Simulation summary

With r2SCAN, we obtain for a neutral P-on-As antisite (next to 4 In) in In4GaP3As2 (space group Cm) (30-atom cell, from the pure elements) (remark: doubtful: it includes the strain energy of another functional's geometry) a defect formation enthalpy ΔHf of -0.1 eV.
Calculations on a neutral W vacancy in W2B (space group I4/mcm, tetragonal) (24-atom supercell, B-rich conditions) with PBEsol yield a defect formation enthalpy ΔHf of 2.4 eV.
Calculations on a neutral Si antisite on the Ni site in PtNiSi2 (space group Pmc21, orthorhombic) (32-atom supercell, elemental reference states) with PBE (remark: doubtful: it includes the strain energy of another functional's geometry) yield a defect formation enthalpy ΔHf of 3.2 eV.
With PBE+D3, we obtain for a neutral Zn vacancy in ZnSiN2 (space group P3m1, trigonal) (36-atom supercell, elemental reference states) (remark: doubtful: it includes the strain energy of another functional's geometry) a defect formation enthalpy ΔHf of 3.0 eV.
With PBE, we obtain for a neutral Te vacancy (site 5 of 7) in GeBiSb3Te7 (space group P3m1, trigonal) (36-atom supercell, elemental reference states) (remark: doubtful: it includes the strain energy of another functional's geometry) a defect formation enthalpy ΔHf of 1.5 eV.
Calculations on a neutral B vacancy in BN (space group Fmm2, orthorhombic) (24-atom supercell, N-rich conditions) with MACE-MPA-0 (machine-learned potential) (remark: doubtful: it includes the strain energy of another functional's geometry) yield a defect formation enthalpy ΔHf of 4.4 eV.
Calculations on a neutral Cl vacancy (4-fold site) in Cs2AgInBr3Cl3 (space group Fmm2, orthorhombic) (30-atom supercell, elemental reference states) with r2SCAN yield a defect formation enthalpy ΔHf of 2.7 eV.
Calculations on a neutral S antisite on the Se site in In2SeS (space group P-3m1, trigonal) ((0001) biaxial strain ε = -1.5%, 32-atom cell, relative to the pure elements) with PBE+D3(BJ) yield a defect formation enthalpy ΔHf of -0.3 eV.